Computed values

Crystal  Symmetry  Theory  Computed offset of the absorption onset above the band gap [eV]  Direct absorption edge (α = 10 μm⁻¹) [eV]  α at 589 nm (direct transitions only) [per μm]  Ideal solar cell efficiency for a 0.5 μm thick absorber with direct absorption only [%]
Na$_2$In$_2$S$_3$  C2/m, No. 12  r²SCAN shifted to the HSE06 gap  0.08  3.41  0.00  13.4